Within revTPSS, the (0001) surface of Si3As3N (space group P63/m) (9.6 Å film) is found to have a theoretical E_gap of 1.23 eV.